{"compound": "TlPb2BrCl6", "space_group": "P21/m", "method": "r2SCAN+rVV10", "heat of formation [eV atom⁻¹]": -1.17}
{"compound": "Na₂HfBr₆", "space_group": "R3̄, #148", "method": "HSE", "theoretical bandgap [eV]": 4.40}
{"compound": "BaBiVO6", "space_group": "P3", "method": "r2SCAN+U", "heat of formation [eV atom⁻¹]": -2.06}
{"compound": "Ba2Au", "space_group": "P-3m1", "method": "GGA-PBE", "heat of formation [eV atom⁻¹]": -0.54}
{"compound": "4H-lead(II) iodide", "space_group": "P6₃mc, #186", "system": "(101̄1) slab", "method": "r2SCAN+rVV10", "E_surf [J m⁻²]": 0.26}
{"compound": "PbSb2O6", "space_group": "P-31m", "method": "r2SCAN+rVV10", "magnetization M [μ_B/atom]": 0.00}
{"compound": "rutile CrO2", "space_group": "P42/mnm", "method": "r²SCAN", "volumetric mass density [g cm⁻³]": 4.94, "energy above the convex hull of competing phases [meV/atom]": -26, "atomization energy per atom [eV atom⁻¹]": 5.24, "total density of states (TDOS) at E_F [per eV per atom]": 0.14, "measured": "density 4.89 g/cm³ (rutile, X-ray density), cohesive energy 5.16 eV per atom"}
{"compound": "CsSmS₂", "space_group": "R3̄m, #166", "system": "H at an interstitial site", "method": "the study of a defect (r2SCAN+rVV10, against HSE06's band edges)", "formation energy of the defect with the Fermi level at mid-gap, under growth conditions that favour it [eV]": 1.32}
{"compound": "Li-doped CuI (10^20.7 cm⁻³) grown at 150 °C with an anion share of 0.85", "method": "VASP (PBEsol with hybrid band edges)", "decimal logarithm of the hole number density per cubic centimetre": 18.61, "acceptor depth [eV]": 0.150, "log₁₀ of the concentration of compensating charges in cm⁻³": 15.49, "base-10 logarithm of the equilibrium solubility in cm⁻³": 21.03, "dopant supersaturation [eV]": -0.0280}
{"compound": "Tl₂TiO₃", "space_group": "Cmcm, #63", "method": "r2SCAN+rVV10", "V/N [Å^3/atom]": 17.4}
{"compound": "Nb-doped WS₂ (10^17 cm⁻³) grown at 900 °C with an anion share of 0.75", "method": "Our DFT code (r2SCAN)", "decimal logarithm of the hole number density per cubic centimetre": 16.80, "acceptor depth [eV]": 0.110, "dopant supersaturation [eV]": -1.51}
{"compound": "NaSrAs", "space_group": "P6̄2m, #189", "method": "HSE", "theoretical min. direct gap [eV]": 1.60}
{"compound": "Cs₂LiAlCl₆", "space_group": "P3̄m1, #164", "method": "r2SCAN+rVV10", "theoretical bandgap [eV]": 5.50}
{"compound": "TiNiGe", "space_group": "Pnma, #62", "method": "r²SCAN", "theoretical bandgap [eV]": 0.00}
{"compound": "LaTiRh", "space_group": "P4/nmm, #129", "method": "r²SCAN", "heat of formation [eV atom⁻¹]": -0.58}
{"compound": "hafnium in rhodium at 400°C", "method": "VASP (PBE)", "binding energy of the vacancy–solute complex [eV]": 0.0649, "solute–vacancy exchange barrier [eV]": 0.955, "relaxation volume V_rel of the solute atom [Å3]": 5.49, "log₁₀ solute diffusivity (cm²/s)": -24.35}